At the DFT (r2SCAN) level, H at an interstitial site (H_i) in MnP-type RhSb (remark: in a cell of 16 atoms) shows an E_bind (single H interstitial) of -0.96 eV and a ΔV_rel(H_i) of 5.1 Å³. According to DFT (r2SCAN), interstitial H in Fe3Pt in P4/mbm has an E_bind (single H interstitial) of -0.18 eV, a ΔV_rel(H_i) of 1.3 Å³, a change in the cell's net magnetic moment due to a single hydrogen interstitial of -0.66 μB and a loss of net moment upon insertion of a single hydrogen atom of 0.66 μB. At the DFT (r2SCAN) level, H at an interstitial site (H_i) in iron trialuminide in P4_2/mnm, tetragonal (remark: may include the filling of a band) shows an E_bind (single H interstitial) of -0.19 eV. According to DFT (r2SCAN), interstitial H in NiP in Pbca has an E_bind (single H interstitial) of -0.91 eV, a ΔV_rel(H_i) of 7.4 Å³ and a change in the cell's net magnetic moment due to a single hydrogen interstitial of 0.00 μB. According to DFT (r2SCAN), H at an interstitial site (H_i) in Ca3Au2Ga9 in Immm, orthorhombic has an E_bind (single H interstitial) of -0.45 eV, a ΔV_rel(H_i) of 10.1 Å³ and a change in the cell's net magnetic moment due to a single hydrogen interstitial of 0.00 μB. At the BEEF-vdW level, H at an interstitial site (H_i) in Tb6Mg23 in Fm-3m, cubic (remark: 4f moments left out) shows an E_bind (single H interstitial) of 0.65 eV, a ΔV_rel(H_i) of 1.4 Å³ and a change in the cell's net magnetic moment due to a single hydrogen interstitial of 0.00 μB. At the DFT (r2SCAN) level, H at an interstitial site (H_i) in W31N48 in Amm2, orthorhombic shows an E_bind (single H interstitial) of 1.04 eV, a ΔV_rel(H_i) of 0.9 Å³ and a change in the cell's net magnetic moment due to a single hydrogen interstitial of -0.68 μB. According to DFT (r2SCAN), H at an interstitial site (H_i) in Ni4GaSi7 in P-43m, cubic has an E_bind (single H interstitial) of -1.68 eV, a ΔV_rel(H_i) of 5.5 Å³ and a change in the cell's net magnetic moment due to a single hydrogen interstitial of 0.00 μB. According to DFT (r2SCAN), H at an interstitial site (H_i) in Ni6RuZn in Fm-3m, cubic has an E_bind (single H interstitial) of -0.11 eV, a ΔV_rel(H_i) of 1.5 Å³, a change in the cell's net magnetic moment due to a single hydrogen interstitial of -1.5 μB and a loss of net moment upon insertion of a single hydrogen atom of 1.50 μB. According to DFT (r2SCAN), H at an interstitial site (H_i) in Nb2MoSb in P4_2/mmc, tetragonal (remark: in a cell of 8 atoms) has an E_bind (single H interstitial) of -0.24 eV and a ΔV_rel(H_i) of 3.2 Å³. According to DFT (r2SCAN), H at an interstitial site (H_i) in Ni3ZnSi4As in C2/c, monoclinic has an E_bind (single H interstitial) of -0.95 eV, a ΔV_rel(H_i) of 5.4 Å³ and a change in the cell's net magnetic moment due to a single hydrogen interstitial of 0.00 μB. At the revTPSS level, H at an interstitial site (H_i) in CrSi2-type niobium digermanide (remark: in a cell of 9 atoms) shows an E_bind (single H interstitial) of -0.90 eV and a ΔV_rel(H_i) of 3.5 Å³. At the DFT (r2SCAN) level, H at an interstitial site (H_i) in Sr3ZrGe2O9 in P-3m1, trigonal shows an E_bind (single H interstitial) of -2.28 eV, a ΔV_rel(H_i) of 20.0 Å³ and a change in the cell's net magnetic moment due to a single hydrogen interstitial of 1 μB. At the DFT (r2SCAN) level, H at an interstitial site (H_i) in Lu2NiSi6 in C2/m, monoclinic (remark: in a cell of 18 atoms) shows an E_bind (single H interstitial) of -0.42 eV and a ΔV_rel(H_i) of 0.9 Å³. According to DFT (r2SCAN), interstitial H in Fe7Rh6 in R-3 (remark: in a cell of 26 atoms) has an E_bind (single H interstitial) of -0.59 eV and a ΔV_rel(H_i) of 2.7 Å³. According to DFT (r2SCAN), H at an interstitial site (H_i) in HfCu2Si2 in I4/mmm, tetragonal has an E_bind (single H interstitial) of -1.57 eV, a ΔV_rel(H_i) of 4.8 Å³ and a change in the cell's net magnetic moment due to a single hydrogen interstitial of 0.00 μB.